First-principles data

## orthorhombic black phosphorus, substitutional nitrogen, 1 out of 24
rev-vdW-DF2 results
ΔE_sub: 0.7 eV

## HfZrMoRh (F-43m), Fe substituting for Rh, 1 in 8
hybrid DFT (HSE06) results
ΔE_sub: 2.1 eV

## L12 AlPt₃, tin substitutional on platinum, 1 out of 24
SevenNet-0 (machine-learned potential) results
ΔE_sub: 0.2 eV

## Ti₄C₃O (Cmmm, No. 65), germanium substitutional on carbon (site 2 of 2), 1 out of 12
PET-OMat-S (machine-learned potential) results
ΔE_sub: 3.5 eV

## cubic NbBaO₃, gadolinium substitutional on barium, 1 out of 8
hybrid DFT (HSE06) results
remark: doubtful: it includes the strain energy of another functional's geometry
ΔE_sub: 1.5 eV

## Cu₃Pd₅ (Cmmm, No. 65), gold substitutional on copper (next to 2 Cu and 10 Pd), 1 out of 12
DFT-PBEsol results
ΔE_sub: 0.1 eV

## Fe3Co4Pt3Ni2 (Pm), Cu substituting for Ni (13-fold site), 1 in 6
DFT-PBEsol results
ΔE_sub: 0.2 eV

## GaCu₃La₂Ge₄ (P4̄m2, No. 115), indium substitutional on germanium (site 1 of 3), 1 out of 16
r2SCAN+SOC results
ΔE_sub: 0.3 eV

## α-tungsten trioxide (P4/ncc, No. 130), cadmium substitutional on tungsten, 1 out of 8
DFT (LDA) results
remark: doubtful: it includes the strain energy of another functional's geometry
ΔE_sub: 12.7 eV

## CuSbSnS₄ (Imma, No. 74), lead substitutional on tin, 1 out of 4
r2SCAN+SOC results
ΔE_sub: 0.6 eV

## BiTeO4 (P1), Se substituting for Te (3-fold site), 1 in 8
PET-OMat-S (machine-learned potential) results
ΔE_sub: 1.1 eV

## NbCu₃Se₃Te (R3m, No. 160), antimony substitutional on tellurium, 1 out of 4
DFT-PBEsol results
ΔE_sub: 1.5 eV

## CrVO4-type indium vanadate, palladium substitutional on vanadium, 1 out of 6
hybrid DFT (HSE06) results
ΔE_sub: 11.9 eV

## 4Ha-tantalum diselenide, antimony substitutional on tantalum (site 1 of 3), 1 out of 12
HSE06+D3(BJ) results
remark: doubtful: it includes the strain energy of another functional's geometry
ΔE_sub: 4.0 eV

## Ni₅Sb₂ (P1̄, No. 2), bismuth substitutional on antimony (10-fold site), 1 out of 8
SevenNet-0 (machine-learned potential) results
remark: doubtful
ΔE_sub: 0.9 eV

## Ru₂Ba₃NaO₉ (P3̄m1, No. 164), calcium substitutional on barium (site 1 of 2), 1 out of 6
r2SCAN+SOC results
remark: doubtful: it includes the strain energy of another functional's geometry
ΔE_sub: 0.7 eV

## A15 AlMo₃ (Pm3̄n, No. 223), bismuth substitutional on molybdenum, 1 out of 24
DFT-PBEsol results
ΔE_sub: 3.8 eV

## SrAg2Al5 (Immm), Au substituting for Ag, 1 in 8
AM05 results
remark: doubtful: it includes the strain energy of another functional's geometry
ΔE_sub: -1.0 eV

## PtCs₂F₄Cl₂ (I4/mmm, No. 139), rubidium substitutional on cesium, 1 out of 8
DFT (LDA) results
remark: doubtful: it includes the strain energy of another functional's geometry
ΔE_sub: 0.2 eV

## Sn₂Hf₂S₅Se₃ (Pm, No. 6), arsenic substitutional on sulfur (site 2 of 5), 1 out of 10
r2SCAN+rVV10 results
remark: doubtful: it includes the strain energy of another functional's geometry
ΔE_sub: 2.9 eV

## diamond cubic silicon (Fd3̄m, No. 227), substitutional molybdenum, 1 out of 54
DFT (r2SCAN) results
ΔE_sub: 2.9 eV

## Al₉CuNi₂Pt₃ (P3m1, No. 156), gold substitutional on platinum (site 1 of 3), 1 out of 9
DFT-PBEsol results
ΔE_sub: 1.4 eV

## Cu₂MgSiS₄ (Pmn2₁, No. 31), lead substitutional on silicon, 1 out of 4
vdW-DF-cx results
remark: doubtful: it includes the strain energy of another functional's geometry
ΔE_sub: 2.2 eV

## TiAl2 (P63/mmc), Mn substituting for Ti, 1 in 12
r2SCAN+rVV10 results
ΔE_sub: 1.2 eV

## AlZn₂AgTe₄ (I4̄2m, No. 121), gallium substitutional on aluminum, 1 out of 4
SevenNet-l3i5 (machine-learned potential) results
ΔE_sub: 0.3 eV

## Zn₂HgCdS₄ (P4̄2m, No. 111), aluminum substitutional on zinc, 1 out of 8
DFT (LDA) results
ΔE_sub: 0.1 eV

## MgZrPtAg (F-43m), Hf substituting for Zr, 1 in 8
DFT (r2SCAN) results
ΔE_sub: 0.1 eV

## BiPd₂O₄ (P1̄, No. 2), tin substitutional on bismuth, 1 out of 4
DFT (r2SCAN) results
ΔE_sub: 0.3 eV

## NbWIrO9 (P3), Cl substituting for O (next to 1 Ir and 1 W), 1 in 27
DFT (LDA) results
remark: doubtful: it includes the strain energy of another functional's geometry
ΔE_sub: 1.1 eV

## copper(I) tetraiodomercurate(II) (P4̄2m, No. 111), gallium substitutional on mercury, 1 out of 4
hybrid DFT (HSE06) results
remark: doubtful: it includes the strain energy of another functional's geometry
ΔE_sub: 0.4 eV

## Hg4SSe3 (Pmn21), Te substituting for Se (site 2 of 2), 1 in 12
DFT (LDA) results
remark: doubtful: it includes the strain energy of another functional's geometry
ΔE_sub: 0.2 eV

## IrTi₂Ge₂ (C2/m, No. 12), antimony substitutional on germanium (4-fold site), 1 out of 12
MS1 results
remark: doubtful: it includes the strain energy of another functional's geometry
ΔE_sub: 1.1 eV